Computed values

GGA-PBEsol run on CoPt2RuSi4 (Pm, monoclinic), P = 6 GPa finished: cell volume per atom = 13.3 Å^3/atom